First-principles data

According to r2SCAN+rVV10, CuC6H8O4·2H2O (space group No. 2) has a nearest neighbours (H–O) of 0.99 Å, a nearest neighbours (H–C) of 1.09 Å, a nearest neighbours (C–O) of 1.24 Å and a nearest neighbours (Cu–O) of 1.93 Å.
According to DFT (r2SCAN), Sc2Hf3TaN6 (space group C2/m) has a nearest neighbours (Hf–N) of 2.22 Å, a nearest neighbours (Sc–N) of 2.24 Å and a nearest neighbours (Ta–N) of 2.24 Å.
At the DFT (r2SCAN) level, Gd4O4(BO3)Cl (space group P21/c) shows a nearest neighbours (B–O) of 1.37 Å, a nearest neighbours (Gd–O) of 2.23 Å and a nearest neighbours (Gd–Cl) of 2.93 Å.
At the r2SCAN+U level, K3Cu2NiF9 (space group No. 164) shows a nearest neighbours (Cu–F) of 2.00 Å, a nearest neighbours (Ni–F) of 2.00 Å and a nearest neighbours (K–F) of 2.83 Å.
According to DFT (r2SCAN), Na2SrTa2O7 (space group I4/mmm) has a nearest neighbours (Ta–O) of 1.84 Å, a nearest neighbours (Na–O) of 2.25 Å and a nearest neighbours (Sr–O) of 2.76 Å.
At the DFT (r2SCAN) level, Mg5Au4Ga4 (space group No. 87) shows a nearest neighbours (Au–Ga) of 2.66 Å and a nearest neighbours (Mg–Au) of 2.70 Å.
According to r2SCAN+U+rVV10, CaMnBr4 (space group C2/m) has a nearest neighbours (Mn–Br) of 2.70 Å and a nearest neighbours (Ca–Br) of 2.86 Å.
According to DFT (r2SCAN), Ti5Ru6Zn (space group No. 71) has a nearest neighbours (Ti–Ru) of 2.58 Å and a nearest neighbours (Ru–Zn) of 2.67 Å.
According to DFT (r2SCAN), BaLa14Y (space group No. 38) has a nearest neighbours (La–La) of 3.71 Å, a nearest neighbours (La–Y) of 3.74 Å and a nearest neighbours (Ba–La) of 3.80 Å.
According to r2SCAN+rVV10, Cs4TcSiS6 (space group No. 1) has a nearest neighbours (Si–S) of 2.08 Å, a nearest neighbours (Tc–S) of 2.18 Å and a nearest neighbours (Cs–S) of 3.40 Å.
At the DFT (r2SCAN) level, CrMnGaC (space group No. 187) shows a nearest neighbours (Cr–C) of 1.99 Å, a nearest neighbours (Mn–C) of 2.02 Å, a nearest neighbours (Mn–Ga) of 2.65 Å and a nearest neighbours (Cr–Ga) of 2.69 Å.
According to r2SCAN+rVV10, C18H16 (space group No. 15) has a nearest neighbours (C–H) of 1.08 Å and a nearest neighbours (C–C) of 1.36 Å.
At the DFT (r2SCAN) level, ZnIn3Sn (space group No. 14) shows a nearest neighbours (Zn–Zn) of 2.54 Å, a nearest neighbours (Zn–In) of 2.77 Å, a nearest neighbours (Zn–Sn) of 2.88 Å and a nearest neighbours (In–In) of 3.01 Å.
At the DFT (r2SCAN) level, Mg7(PO4)2(OH)8 (space group No. 14) shows a nearest neighbours (H–O) of 0.97 Å, a nearest neighbours (P–O) of 1.53 Å and a nearest neighbours (Mg–O) of 2.00 Å.
According to r2SCAN+rVV10, PbTmInCl6 (space group No. 163) has a nearest neighbours (Tm–Cl) of 2.60 Å, a nearest neighbours (Pb–Cl) of 2.89 Å and a nearest neighbours (In–Cl) of 3.14 Å.
According to DFT (r2SCAN), Hf4Ta2C3As3 (space group No. 15) has a nearest neighbours (Ta–C) of 2.25 Å, a nearest neighbours (Hf–C) of 2.31 Å and a nearest neighbours (Ta–As) of 2.69 Å.
According to DFT (r2SCAN), Ba12MgAu5 (space group Immm) has a nearest neighbours (Au–Au) of 3.02 Å, a nearest neighbours (Ba–Au) of 3.26 Å and a nearest neighbours (Ba–Mg) of 4.00 Å.
At the r2SCAN+rVV10 level, RbRhIrSb2 (space group No. 119) shows a nearest neighbours (Ir–Sb) of 2.58 Å, a nearest neighbours (Rh–Sb) of 2.58 Å and a nearest neighbours (Rb–Sb) of 3.67 Å.
At the DFT (r2SCAN) level, Hf2Ni3Cu2 (space group No. 12) shows a nearest neighbours (Ni–Ni) of 2.38 Å, a nearest neighbours (Ni–Cu) of 2.42 Å and a nearest neighbours (Hf–Ni) of 2.54 Å.
According to DFT (r2SCAN), FePt2 (space group P-62m) has a nearest neighbours (Fe–Pt) of 2.59 Å.
According to r2SCAN+U, CoP2O7 (space group No. 14) has a nearest neighbours (P–O) of 1.51 Å and a nearest neighbours (Co–O) of 1.82 Å.
At the DFT (r2SCAN) level, Ni5ZnGa4 (space group P4/mmm) shows a nearest neighbours (Ni–Ga) of 2.46 Å and a nearest neighbours (Ni–Zn) of 2.50 Å.
According to DFT (r2SCAN), Sr2Rh5Bi4 (space group Fmmm) has a nearest neighbours (Rh–Bi) of 2.67 Å and a nearest neighbours (Sr–Bi) of 3.47 Å.
According to r2SCAN+rVV10, RbLuZnTe2S (space group No. 63) has a nearest neighbours (Zn–S) of 2.45 Å, a nearest neighbours (Zn–Te) of 2.60 Å, a nearest neighbours (Lu–S) of 2.78 Å and a nearest neighbours (Rb–S) of 3.54 Å.